Computed values

According to PBEsol on HSE06 geometries, a Se-vacancy complex in diamond cubic silicon (charge +1, spin 1/2, about Cs symmetry, nucleus: Si with 4 Si at 2.35 to 2.36 Å, 5.89 Å from the atom with the most spin) (remark: the isotropic part lacks core polarization) has an isotropic ²⁹Si hyperfine coupling a of -12.7 MHz and an axial ²⁹Si hyperfine coupling b (A∥ = a + 2b) of -1.58 MHz.